Q: What does B3LYP give for Mg4BiAsN6 in #8?
A: The theoretical band gap is 2.83 eV.

Task: estimate the LDA+U result for CuAgGe2N2O2 in #6 (remark: doubtful: it includes the strain energy of another functional's geometry).
Answer: energy of mixing from CuGeNO and AgGeNO in the Pmc21 structure -3.576 meV/atom

Task: estimate the DFT (PBEsol) result for HfWTi2C4 in #160.
Answer: volume 10.5 Å³ per atom

Task: estimate the r²SCAN+D3(BJ)-ATM result for 2H delafossite YCuO2 (-0.8% uniaxial strain along [0001]).
Answer: static dielectric constant 10.2

Q: What does r2SCAN meta-GGA give for EuAg2Zn2 in I4/mmm (on the lattice of CaAg2Zn2)?
A: The lowest optical phonon at the zone centre (negative if imaginary) is 87.83 cm⁻¹.

Task: estimate the DFT-LDA result for CdHg2Zn2Te5 in R3m (remark: doubtful: the gap is so narrow that the bands may be crossed or inverted).
Answer: theoretical smallest direct gap 0.076 eV

Q: What does SCAN give for TaPdGe in P-6m2 (remark: doubtful: the cell isn't fully relaxed)?
A: The density of states within about 0.2 eV of the Fermi level is 0.634 states/eV per atom and the mean Fermi velocity is 4.476 10⁵ m/s.

Q: What does r2SCAN meta-GGA give for Mg2PtCu in #225?
A: The density of states within about 0.2 eV of the Fermi level is 0.297 states/eV per atom, the mean Fermi velocity is 10.71 10⁵ m/s, the Drude plasma energy (mean over directions) is 7.787 eV and the resistivity times mean free path, ρλ (mean over directions) is 8.937 10⁻¹⁶ Ω m².